DFT results

HSE06 on r²SCAN geometries run on a-In-Zn-O (cation ratio In:Zn = 1:2), O atom (bonded to 3 In and 1 Zn; 3.08 Å from the defect) at an O vacancy (charge 0; the missing O was bonded to 2 In and 3 Zn; nearest metals Zn at 2.0 Å, In at 2.0 Å, Zn at 2.1 Å, In at 2.2 Å and Zn at 2.5 Å) (remark: such values missed their lab check; a learned potential made the glass; it may ionize in a larger cell; the sign means little, as η is near 1) finished: oxygen-17 quadrupolar coupling C_Q = -3.04 MHz
HSE06 on r²SCAN geometries run on a-Ga-Zn-O (cation ratio Ga:Zn = 1:2), O atom (bonded to 1 Ga and 2 Zn at 1.80 to 1.96 Å), undefected host, quenched structure no. 2 (remark: such values missed their lab check; a learned potential made the glass) finished: oxygen-17 quadrupolar coupling C_Q = 5.85 MHz
r2SCAN run on amorphous form of Ga2O3, O atom (bonded to 4 Ga; 2.63 Å from the defect) at interstitial H (charge -1; as H on metal; nearest metals Ga at 1.6 Å, Ga at 2.1 Å, Ga at 2.8 Å, Ga at 2.8 Å and Ga at 3.5 Å) (remark: such values missed their lab check; a learned potential made the glass; usually not the lowest form at this charge) finished: oxygen-17 quadrupolar coupling C_Q = 2.58 MHz, asymmetry parameter η of the electric field gradient tensor = 0.43
LAK on r²SCAN geometries run on a-In-Zn-O (cation ratio In:Zn = 1:5), O atom (bonded to 1 In and 3 Zn; 3.55 Å from the defect) at interstitial H (charge -1; as H on metal; nearest metals Zn at 1.7 Å, Zn at 1.7 Å, In at 2.7 Å, In at 3.0 Å and Zn at 3.0 Å) (remark: such values missed their lab check; a learned potential made the glass; usually not the lowest form at this charge) finished: oxygen-17 quadrupolar coupling C_Q = -2.30 MHz
HSE06 on r²SCAN geometries run on amorphous InGaZnO4 with a low mass density of 4.75 g cm⁻³, O atom (bonded to 1 In and 2 Ga at 1.88 to 2.13 Å), undefected host, quenched structure no. 6 (remark: such values missed their lab check; a learned potential made the glass) finished: oxygen-17 quadrupolar coupling C_Q = 4.27 MHz
r2SCAN run on a-In-Ga-O (cation ratio In:Ga = 1:2), O atom (bonded to 1 In and 2 Ga; 3.19 Å from the defect) at an O vacancy (charge +2; the missing O was bonded to 1 In and 2 Ga; nearest metals Ga at 2.1 Å, In at 2.1 Å, Ga at 2.2 Å, Ga at 2.6 Å and Ga at 3.4 Å) (remark: such values missed their lab check; a learned potential made the glass; includes a lasting rearrangement of the glass) finished: oxygen-17 quadrupolar coupling C_Q = 4.42 MHz, asymmetry parameter η of the electric field gradient tensor = 0.50
LAK on r²SCAN geometries run on a-In-Ga-O (cation ratio In:Ga = 2:1), O atom (bonded to 1 In and 2 Ga; 3.53 Å from the defect) at interstitial H (charge -1; as a hydroxyl; nearest metals Ga at 2.4 Å, In at 2.5 Å, Ga at 2.6 Å, In at 2.6 Å and In at 2.7 Å) (remark: such values missed their lab check; a learned potential made the glass; metals trap two of the electrons, and in HSE06 such forms are almost never as stable as charge +1) finished: oxygen-17 quadrupolar coupling C_Q = -3.46 MHz
LAK on r²SCAN geometries run on amorphous In-Zn oxide (In:Zn = 1:3), O atom (bonded to 2 In and 2 Zn at 1.97 to 2.18 Å) (the higher in coupling of 2 such), defect-free, quenched sample 3 (remark: such values missed their lab check; a learned potential made the glass) finished: oxygen-17 quadrupolar coupling C_Q = 3.02 MHz
LAK on r²SCAN geometries run on a-Ga-Zn-O (cation ratio Ga:Zn = 2:1), O atom (bonded to 3 Ga at 1.85 to 1.93 Å), undefected host, quenched structure no. 2 (remark: such values missed their lab check; a learned potential made the glass) finished: oxygen-17 quadrupolar coupling C_Q = 5.96 MHz
LAK on r²SCAN geometries run on a-In-Ga-O (cation ratio In:Ga = 3:1), O atom (bonded to 2 In and 1 Ga; 3.24 Å from the defect) at an O vacancy (charge +2; the missing O was bonded to 4 In; nearest metals In at 2.4 Å, In at 2.5 Å, In at 2.6 Å, In at 3.1 Å and In at 3.2 Å) (remark: such values missed their lab check; a learned potential made the glass; includes a lasting rearrangement of the glass) finished: oxygen-17 quadrupolar coupling C_Q = 4.15 MHz
LAK on r²SCAN geometries run on a-In-Ga-O (cation ratio In:Ga = 1:1), O atom (bonded to 4 In at 2.18 to 2.35 Å), undefected host, quenched structure no. 1 (remark: such values missed their lab check; a learned potential made the glass) finished: oxygen-17 quadrupolar coupling C_Q = 1.58 MHz
r2SCAN run on amorphous form of In2O3, O atom (bonded to 3 In at 2.08 to 2.10 Å), undefected host, quenched structure no. 1 (remark: such values missed their lab check; a learned potential made the glass) finished: oxygen-17 quadrupolar coupling C_Q = -2.29 MHz, asymmetry parameter η of the electric field gradient tensor = 0.81
r2SCAN run on non-crystalline In–Ga–Zn oxide with [In]:[Ga]:[Zn] = 4:2:3, O atom (bonded to 2 In and 2 Zn; 3.18 Å from the defect) at an O vacancy (charge +2; the missing O was bonded to 2 In, 1 Ga and 1 Zn; nearest metals Zn at 1.8 Å, Ga at 2.5 Å, In at 2.6 Å, In at 2.7 Å and Zn at 3.5 Å) (remark: such values missed their lab check; a learned potential made the glass; the structure isn't a minimum in HSE06) finished: oxygen-17 quadrupolar coupling C_Q = -4.14 MHz, asymmetry parameter η of the electric field gradient tensor = 0.83
r²SCAN with semicore states run on amorphous In-Ga-Zn oxide (In:Ga:Zn = 10:1:1), O atom (bonded to 4 In at 2.09 to 2.45 Å), defect-free, quenched sample 2 (remark: such values missed their lab check; a learned potential made the glass) finished: oxygen-17 quadrupolar coupling C_Q = -1.39 MHz
LAK on r²SCAN geometries run on amorphous In-Ga-Zn oxide (In:Ga:Zn = 5:1:3), O atom (bonded to 3 In; 1.51 Å from the defect) at interstitial H (charge -1; as a hydroxyl; nearest metals Zn at 2.4 Å, In at 2.6 Å, In at 2.7 Å, In at 2.7 Å and In at 2.8 Å) (remark: such values missed their lab check; a learned potential made the glass; it may ionize in a larger cell; metals trap two of the electrons, and in HSE06 such forms are almost never as stable as charge +1) finished: oxygen-17 quadrupolar coupling C_Q = 3.41 MHz
r2SCAN run on amorphous In-Zn oxide (In:Zn = 1:1), O atom (bonded to 3 In and 1 Zn; 3.83 Å from the defect) (the lower in coupling of 2 such) at an O vacancy (charge +2; the missing O was bonded to 4 In; nearest metals In at 1.8 Å, In at 2.3 Å, In at 2.7 Å, In at 2.7 Å and In at 3.4 Å) (remark: such values missed their lab check; a learned potential made the glass; the structure isn't a minimum in HSE06; includes a lasting rearrangement of the glass) finished: oxygen-17 quadrupolar coupling C_Q = -2.16 MHz, asymmetry parameter η of the electric field gradient tensor = 0.83
LAK on r²SCAN geometries run on non-crystalline In–Ga–Zn oxide with [In]:[Ga]:[Zn] = 3:1:2, O atom (bonded to 1 Ga and 3 Zn at 1.85 to 2.11 Å), undefected host, quenched structure no. 6 (remark: such values missed their lab check; a learned potential made the glass) finished: oxygen-17 quadrupolar coupling C_Q = -3.24 MHz
r2SCAN run on non-crystalline In–Ga–Zn oxide with [In]:[Ga]:[Zn] = 1:3:6, O atom (bonded to 1 Ga and 3 Zn; to 1 Ga and 2 Zn without the defect; 2.94 Å from the defect) at an O vacancy holding two H (charge +2; as one H on metal and a hydroxyl; the missing O was bonded to 1 Ga and 3 Zn; nearest metals Ga at 1.7 Å, Zn at 2.0 Å, Zn at 2.1 Å, Zn at 2.4 Å and Ga at 3.3 Å) (remark: such values missed their lab check; a learned potential made the glass; includes a lasting rearrangement of the glass) finished: oxygen-17 quadrupolar coupling C_Q = -3.29 MHz, asymmetry parameter η of the electric field gradient tensor = 0.86
r²SCAN with semicore states run on non-crystalline In–Ga–Zn oxide with [In]:[Ga]:[Zn] = 2:1:1, O atom (bonded to 2 In and 1 Ga at 1.97 to 2.07 Å), undefected host, quenched structure no. 1 (remark: such values missed their lab check; a learned potential made the glass) finished: oxygen-17 quadrupolar coupling C_Q = 4.15 MHz
r2SCAN run on non-crystalline In–Ga–Zn oxide with [In]:[Ga]:[Zn] = 5:1:6, O atom (bonded to 1 In and 3 Zn; 3.18 Å from the defect) at an O vacancy holding one H (charge -1; as H on metal; the missing O was bonded to 3 In; nearest metals In at 1.9 Å, In at 2.2 Å, In at 2.4 Å, In at 2.5 Å and Ga at 3.6 Å) (remark: such values missed their lab check; a learned potential made the glass; it may ionize in a larger cell; metals trap two of the electrons, and in HSE06 such forms are almost never as stable as charge +1; includes a lasting rearrangement of the glass) finished: oxygen-17 quadrupolar coupling C_Q = -1.17 MHz, asymmetry parameter η of the electric field gradient tensor = 0.87
HSE06 on r²SCAN geometries run on non-crystalline In–Ga–Zn oxide with [In]:[Ga]:[Zn] = 1:2:1, O atom (bonded to 2 Ga and 1 Zn; 3.81 Å from the defect) at an O vacancy holding two H (charge 0; as two H on metals; the missing O was bonded to 3 In; nearest metals In at 2.1 Å, In at 2.1 Å, In at 2.1 Å, Ga at 3.2 Å and Zn at 3.7 Å) (remark: such values missed their lab check; a learned potential made the glass) finished: oxygen-17 quadrupolar coupling C_Q = 5.72 MHz
r2SCAN run on amorphous In-Ga oxide (In:Ga = 1:5), O atom (bonded to 2 In and 1 Ga; 2.81 Å from the defect) at an O vacancy holding one H (charge -1; as H on metal; the missing O was bonded to 1 In and 3 Ga; nearest metals Ga at 1.5 Å, Ga at 2.1 Å, Ga at 2.1 Å, In at 2.3 Å and In at 3.5 Å) (remark: such values missed their lab check; a learned potential made the glass; metals trap two of the electrons, and in HSE06 such forms are almost never as stable as charge +1) finished: oxygen-17 quadrupolar coupling C_Q = 4.84 MHz, asymmetry parameter η of the electric field gradient tensor = 0.39
HSE06 on r²SCAN geometries run on non-crystalline In–Ga–Zn oxide with [In]:[Ga]:[Zn] = 1:1:2, O atom (bonded to 1 In, 1 Ga and 3 Zn; to 1 In, 1 Ga and 2 Zn without the defect; 2.91 Å from the defect) at an O vacancy (charge 0; the missing O was bonded to 1 In, 1 Ga and 2 Zn; nearest metals Ga at 1.7 Å, Zn at 1.7 Å, In at 1.8 Å, Zn at 2.3 Å and In at 3.4 Å) (remark: such values missed their lab check; a learned potential made the glass) finished: oxygen-17 quadrupolar coupling C_Q = -1.17 MHz
HSE06 on r²SCAN geometries run on non-crystalline In–Ga–Zn oxide with [In]:[Ga]:[Zn] = 4:1:1, O atom (bonded to 2 In and 1 Ga; 3.63 Å from the defect) at interstitial H (charge -1; as a hydroxyl; nearest metals In at 2.4 Å, In at 2.5 Å, In at 2.8 Å, In at 2.9 Å and In at 2.9 Å) (remark: such values missed their lab check; a learned potential made the glass; it may ionize in a larger cell; metals trap two of the electrons, and in HSE06 such forms are almost never as stable as charge +1; includes a lasting rearrangement of the glass) finished: oxygen-17 quadrupolar coupling C_Q = 4.32 MHz
LAK on r²SCAN geometries run on amorphous In-Ga-Zn oxide (In:Ga:Zn = 2:3:1), O atom (bonded to 1 In, 1 Ga and 2 Zn; 3.74 Å from the defect) at an O vacancy holding two H (charge 0; as two H on metals; the missing O was bonded to 1 In and 2 Ga; nearest metals Ga at 1.8 Å, In at 2.1 Å, Ga at 2.5 Å, Zn at 3.3 Å and Ga at 3.4 Å) (remark: such values missed their lab check; a learned potential made the glass) finished: oxygen-17 quadrupolar coupling C_Q = 2.45 MHz
HSE06 on r²SCAN geometries run on non-crystalline In–Ga–Zn oxide with [In]:[Ga]:[Zn] = 2:1:2, O atom (bonded to 1 In, 1 Ga and 2 Zn; 2.81 Å from the defect) at an O vacancy (charge +2; the missing O was bonded to 1 Ga and 3 Zn; nearest metals Ga at 2.1 Å, Zn at 2.2 Å, Zn at 2.3 Å, Zn at 2.7 Å and Zn at 3.2 Å) (remark: such values missed their lab check; a learned potential made the glass; includes a lasting rearrangement of the glass) finished: oxygen-17 quadrupolar coupling C_Q = -2.67 MHz
LAK on r²SCAN geometries run on non-crystalline In–Ga–Zn oxide with [In]:[Ga]:[Zn] = 1:4:1, O atom (bonded to 1 In, 1 Ga and 1 Zn; 3.61 Å from the defect) at interstitial H (charge +1; as a hydroxyl; nearest metals In at 2.5 Å, In at 2.7 Å, Ga at 3.0 Å, In at 3.2 Å and In at 3.3 Å) (remark: such values missed their lab check; a learned potential made the glass) finished: oxygen-17 quadrupolar coupling C_Q = 4.21 MHz